Simulation summary

Q: What does RPBE//rev-vdW-DF2 give for surface decomposition of SiF2* to SiF* + F* on the Si termination of tetragonal-phase WSi2(112) (remark: the surface itself rearranges)?
A: The transition-state energy relative to the adsorbed reactant is 0.81 eV and the transition-state energy referenced to the vapour-phase reactant is -0.59 eV.

Task: estimate the BEEF-vdW on rescaled rev-vdW-DF2 geometries result for Al-terminated NiAl(100) with one Ni atom 1.4 Å below the surface replaced by Cl (remark: the same calculation in rev-vdW-DF2 missed its lab check on pure metals; the clean slab may be magnetic; metastable, as the impurity lies over 1 eV lower away from the site).
Answer: formation energy of substitutional Cl on the Ni site, with μ_Cl from gas-phase HCl − ½ H2 and μ_Ni from ferromagnetic bulk Ni 3.89 eV

Q: What does r2SCAN+rVV10 give for HNMe2 adsorbed on amorphous SiO2 with 4.1 F per nm² (coverage 0.69 per nm², intact) (remark: not checked against measurements; one small patch, and a learned potential made the glass; the surface is metastable, as it has a lower form)?
A: The electronic adsorption energy ΔE_ads, exothermic negative is -0.77 eV.

Task: estimate the rev-vdW-DF2 result for the reaction Ir(EtCp)(cod)* → Ir(cyclo[C(CHCH3)CHCHCHCH])(cod)* + H* on Ir(111) precovered with 0.6 (EtCp) per nm² (1.61 nm² cell, cod: 1,5-cyclooctadiene) (remark: this method missed its lab check on clean surfaces' barriers).
Answer: transition-state energy relative to the adsorbed reactant 0.75 eV

Q: What does BEEF-vdW on rev-vdW-DF2 geometries give for an ordered monolayer of the thiol C11H24OS (R-SH → RS* + H*, R = 11-hydroxyundecyl, H* on a surface anion) on bare anatase TiO2(101) (2.58 molecules per nm², 1 per cell) (remark: not checked against measurements; protons moved, so the layer isn't quite the equation's product)?
A: The reaction energy per molecule relative to the uncoated surface and gas-phase molecules (negative = favorable) is -1.36 eV.

Task: estimate the DFT-r2SCAN result for a defect pair of interstitial fluorine and chlorine replacing carbon in 4H-SiC (P6_3mc) (4H polytype, charge 0, on the C site with 4 Si at 1.88 to 1.90 Å, atom: F with 3 Si at 1.75 to 2.11 Å and 1 Cl at 2.19 Å, part of the defect).
Answer: ground-state Bader charge of F -0.94 e

Task: estimate the DFT-r2SCAN result for fluorine substituting for oxygen in amorphous indium gallium zinc oxide (In:Ga:Zn = 5:1:3) (charge -1, as a fluoride ion, with two electrons trapped near it, with F bonded to In at 2.28 Å, In at 2.35 Å, In at 2.49 Å) (remark: a learned potential made the glass; in a larger cell the conduction band may take its electrons; the ion has left its site, so it's more like an interstitial near a neutral vacancy).
Answer: ω_max of the defect (harmonic, host fixed) 284 1/cm and q_Bader of that F -0.82 e

Task: estimate the rev-vdW-DF2 result for an ordered monolayer of the thiol C10H5F17S (R-SH → RS* + ½ H2, R = 1H,1H,2H,2H-perfluorodecyl) on (100) face of bare copper (remark: this kind of calculation missed its lab check; without the metal adatoms that real thiolates bind).
Answer: energetically most favorable coverage on a per-molecule basis (out of 2.25, 2.63 and 3.16) 2.63 molecules/nm²

Task: estimate the DFT-HSE06 result for platinum replacing silicon in beta-Si3N4 (P6_3/m) (charge +1, spin 1/2, about Cs symmetry, nucleus: N with 2 Si at 1.76 Å and 1 Pt at 2.00 Å, 2.0 Å from the atom with the most spin).
Answer: ¹⁴N HFC principal value A_ii (lowest in magnitude) -2.43 MHz, principal component of A(¹⁴N) with the second-largest magnitude -3.59 MHz, largest-magnitude principal component of the nitrogen-14 hyperfine interaction 14.0 MHz and core spin-polarisation contribution to the ¹⁴N Fermi contact term -5.08 MHz

Q: What does harmonic transition-state theory on RPBE//rev-vdW-DF2 give for H loss from SiHCl* to give SiCl* and H* on the Si-terminated (210) facet of HfSi (axis convention b < c < a)?
A: The 200 °C forward rate constant, log10(k/s⁻¹) is 8.2, the 300 °C forward rate constant, log10(k/s⁻¹) is 9.0, the 400 °C forward rate constant, log10(k/s⁻¹) is 9.7 and the log10 of the reverse rate coefficient in s⁻¹ per surface site at 300 °C, for unit coverages of the reacting species is 11.5.

Q: What does RPBE ΔSCF on r2SCAN+rVV10 geometries give for a W atom (bonded to 6 C) of intact adsorbed W(CO)6 on bare TiN(100) (coverage 0.86 per nm²) (remark: its lab check passed, but had no case like this; its calibration, in a metal, may not carry over; less sure for a transition metal in a compound)?
A: The Fermi-referenced W 4f7/2 XPS binding energy calibrated to a single measured peak is 31.94 eV.

Q: What does r2SCAN+rVV10 give for an unsupported (100) nanosheet of 6 cation layers taken from the θ polymorph of Al2O3 (C2/m) (hkl for a 11.8 × 2.9 × 5.6 Å cell, 2×1 in-plane cell, +1 NH3 per face per 33 Å²) (remark: not checked against measurements)?
A: The cation-plane spacing d(1–2), numbered from the outermost plane, mean of top and bottom is 2.843 Å, the cation-plane spacing d(2–3), numbered from the outermost plane, mean of top and bottom is 2.849 Å and the cation-plane spacing d(3–4), numbered from the outermost plane, mean of top and bottom is 2.841 Å.

Q: What does harmonic transition-state theory on r2SCAN+rVV10//rev-vdW-DF2 give for scission of surface-bound CHC into surface-bound CH and a carbon adatom on the Al/Ir termination of IrAl(110) (remark: the same calculation in rev-vdW-DF2 missed its lab check on barriers)?
A: The 200 °C forward rate constant, log10(k/s⁻¹) is -10.0, the 300 °C forward rate constant, log10(k/s⁻¹) is -6.0, the 400 °C forward rate constant, log10(k/s⁻¹) is -3.1 and the log10 of the reverse rate coefficient in s⁻¹ per surface site at 300 °C, for unit coverages of the reacting species is 2.4.

Task: estimate the rev-vdW-DF2 result for CH3C/Ru(10-11) (supercell area of 0.93 nm²).
Answer: work function for an areal density of 8.6 adsorbates per nm² 3.71 eV, average net Bader charge on each adsorbate at 8.6 nm^-2 -0.48 e, work function for an areal density of 9.7 adsorbates per nm² 3.57 eV, average net Bader charge on each adsorbate at 9.7 nm^-2 -0.45 e, work function for an areal density of 10.8 adsorbates per nm² 3.52 eV and average net Bader charge on each adsorbate at 10.8 nm^-2 -0.44 e

Task: estimate the rev-vdW-DF2 result for O_ad on CoSi2(111) (Si termination) (10.1 O/nm² adlayer (5 per cell), weakest-bound atom in its most stable position, in the presence of the other adatoms) (remark: the layer reconstructs the surface, and other reconstructions may be lower; metastable, as a structure with a displaced host atom lies lower).
Answer: ν_min(O) (lowest of 3 modes, fixed host) 258 1/cm, middle of the three vibrational frequencies of O (host atoms fixed) 460 1/cm and highest of three vibrational eigenfrequencies with only the O atom free to move 718 1/cm

Task: estimate the rev-vdW-DF2//r2SCAN+rVV10 result for the reaction BH2* → BH* + H* (decomposition of an adsorbed fragment; the group's H moves to a surface Ge atom that is two bonds from its site, and its B atom bonds to a surface Ge atom that is bonded to its site) at the two atoms of one dimer (Ge-BH2 and Ge-H) on otherwise clean Ge(001)-2×1 under −3.0% in-plane strain (2.41 nm² supercell) (remark: not checked against measurements; the surface rearranged as it relaxed).
Answer: net energy change on reaction, ΔE 0.64 eV